Calculated properties

Formula, Space group, System, Theory, Remark, Result
monoclinic intermetallic Ca2Pd2Au3(001), C2/m, 12.8 Å film, HISS, -, calculated band gap Eg 0.00 eV
NaGeSb, P63mc, "Si substituting for Sb, 1 in 8", MACE-MPA-0 (machine-learned potential), -, ΔE_sub 0.76 eV
trigonal rhodium germanide RhGe4, P3_121, "Pb-on-Ge substitution (site 1 of 3), 1 in 24", MACE-MPA-0 (machine-learned potential), -, ΔE_sub 0.70 eV
vacancy-ordered double perovskite rubidium hexabromopalladate(110), -, 3.6 Å film, HISS, -, calculated band gap Eg 2.65 eV
monoclinic bismuth selenide (Bi2Se3), P2_1/m, "(100) facet, 14.4 Å film", HSE06 hybrid DFT, -, mean nearest-neighbour (NN) spacing 2.783 Å; z_max − z_min of the slab's atomic positions 13.66 Å; minimum atomic pair distance r_min 2.699 Å
orthorhombic ordered PbS0.25Se0.75, Imm2, "neutral antisite Pb on the Se sublattice (site 2 of 2), 32-atom cell", LC-ωPBE, "doubtful: the moment doesn't fit the electron count, so bands are partly filled on this k-mesh", total spin magnetic moment of the cell 1 μ_B; largest local spin magnetic moment μ_spin 0.307 μ_B
tetragonal sodium nickel hydride Na2NiH4, I4/mmm, "Pd-on-Ni substitution, 1 in 9", r2SCAN+rVV10, -, ΔE_sub -0.25 eV
BiSb3Te6, P21/m, "(010) surface, 6.4 Å film", GGA-PBEsol, -, valence band maximum below the vacuum level 4.39 eV
cubic yttrium aluminum oxide Y3AlO, Pm-3m, "Lu-on-Y substitution, 1 in 24", GGA-PBEsol, -, "near-Fermi-level density of states (DOS, window half-width ≈ 0.4 eV) 0.541 states/eV per atom"
tetragonal calcium palladium platinum germanide CaPdPtGe2, I-4m2, "Co-on-Pd substitution, 1 in 5", r2SCAN meta-GGA, -, unit-cell parameter a 4.263 Å; c-axis lattice parameter 10.20 Å; mean dopant-site bond length (CN = 4) 2.383 Å; change in cell volume per atom -1.442 %
UOS, P4/nmm, "P substituting for S, 1 in 8", optPBE-vdW, doubtful, "near-Fermi-level density of states (DOS, window half-width ≈ 0.4 eV) 1.693 states/eV per atom; spin polarisation of the electronic states near the Fermi level 89.73 %"
Ti3NbCo8, Cm, "neutral Co vacancy (site 1 of 4), 36-atom cell, from the pure elements", r2SCAN meta-GGA, -, defect formation enthalpy ΔHf 1.64 eV
ZrTi6Ge4, R-3m, "(0001) surface, 7.0 Å film", WC, doubtful: it includes the strain energy of another functional's geometry, surface energy σ 2.00 J m⁻²
orthorhombic platinum tin sulfide PtSnS(100), Pca2_1, 15.3 Å film, HSE06 hybrid DFT, -, calculated band gap Eg 0.46 eV
tetragonal intermetallic Ta8Ag, I4/mmm, "Li-on-Ag substitution, 1 in 5", r2SCAN meta-GGA, -, "near-Fermi-level density of states (DOS, window half-width ≈ 0.4 eV) 0.882 states/eV per atom"
zirconium oxide Zr2O, -, "(010) slab, about 8 Å thick, with Ti for the outermost Zr", PBEsol+U, -, calculated band gap Eg 0.00 eV
intermetallic Fe3Co4, -, "(001) slab, about 10 Å thick ({100} on the underlying cubic axes), with Mn for the outermost Co", WC, -, calculated band gap Eg 0.00 eV
tetragonal intermetallic V2Pd9Al, P4/mmm, "W-on-vanadium substitution, 1 in 8", r2SCAN meta-GGA, -, "near-Fermi-level density of states (DOS, window half-width ≈ 0.4 eV) 0.669 states/eV per atom; spin polarisation of the electronic states near the Fermi level 41.63 %; total spin magnetic moment of the cell 9.171 μ_B; largest local spin magnetic moment μ_spin 1.733 μ_B"
Nb5Mo, Cmmm, -, MACE-MPA-0 (machine-learned potential), -, atomic volume 17.7 Å³ per atom
orthorhombic intermetallic Co7Pt, Immm, -, PBEsol+DMFT, -, calculated band gap Eg 0.00 eV
Y3AlN, Pm-3m, "In substituting for Al, 1 in 8", r2SCAN+SOC, -, ΔE_sub -0.61 eV
trigonal ordered AlP0.5As0.25Sb0.25, P3m1, -, MACE-MPA-0 (machine-learned potential), -, B0 78 GPa
CuAsSe2, -, "(100) slab, about 8 Å thick (on the ordered crystal's own axes), with Sb for the outermost As", r2SCAN meta-GGA, -, electron affinity (EA) 4.30 eV
VCd3Ga3, R-3m, -, GGA-PBEsol, -, formation energy from the elements 0.02 eV/atom